| formula | case | theory | remark | result |
|---|---|---|---|---|
| Rh(111) with adsorbed cyclo-C(CF3)CHC(CF3)OSiHO | - | r2SCAN+rVV10//rev-vdW-DF2 | the same calculation in rev-vdW-DF2 missed its lab check; the slab's lower magnetic state isn't used | formation energy (against HF(g), CH4(g), H2O(g), SiH4(g) and H2(g)) 5.88 eV |
| adsorbed Mo(CH2CHCH2)3(CH2CHCH) on Mo(110) | - | optB88-vdW//rev-vdW-DF2 | the same calculation in rev-vdW-DF2 missed its lab check | formation energy (against Mo(s), CH4(g) and H2(g)) 7.65 eV |
| adsorbed RuHOF3 on Ru(0001) | - | optB88-vdW//rev-vdW-DF2 | the same calculation in rev-vdW-DF2 missed its lab check | formation energy (against Ru(s), HF(g), H2O(g) and H2(g)) -0.42 eV |
| O-site N dopant in low-density a-InGaZnO4 (5.24 g/cc) | in place of an O atom that was bonded to Zn at 1.86 and 1.89 Å and In at 2.05 Å, Fermi level at the bottom of the conduction band, with 1/2 N2 and 1/2 O2 as references | r²SCAN | a learned potential made the glass; not checked against measurements, and a related check on crystals missed; a single hole may be bound too weakly; one site in one model | formation energy (charge 0) 4.21 eV |
| TiCpNCl2 adsorbed on N/Ti-terminated TiN(100) | - | optB88-vdW//rev-vdW-DF2 | the same calculation in rev-vdW-DF2 missed its lab check | formation energy (against Ti(s), CH4(g), HCl(g), NH3(g) and H2(g)) -0.18 eV |
| NH2NH on F-precovered Ir(111) (13.6 F/nm²) | cell cross-section 1.03 nm^2 | r2SCAN+rVV10//rev-vdW-DF2 | the same calculation in rev-vdW-DF2 missed its lab check on clean surfaces | formation energy (against NH3(g) and H2(g)) -1.12 eV; change in adsorption energy from the clean surface (positive if weaker) -1.39 eV |
| a-InGaZnO (In:Ga:Zn = 3:2:1) with one O atom replaced by N | O position with an original first shell of Ga at 1.82 Å, Zn at 1.88 Å and In at 2.14 Å, E_C − E_F = 0, w.r.t. ½N2 and ½O2 | r²SCAN | a learned potential made the glass; not checked against measurements, and a related check on crystals missed; a single hole may be bound too weakly; one site in one model | formation energy (charge 0) 4.40 eV |